DFT results

With r²SCAN, we obtain for a near-interface V_Si at SiO2/4H-SiC(1-100) (1.9 Å past interface 1 into 4H-SiC, position bonded to 4 carbon atoms) (remark: one site in one model; shallow levels aren't counted; the defect moves or rebonds away from this site; its rebonding leaves an atom further out short of a bond; a broken-symmetry spin state) a stable charge with the Fermi level at the VBM of 4H-SiC of 2 e and a stable charge with the Fermi level at the CBM of 4H-SiC of -2 e.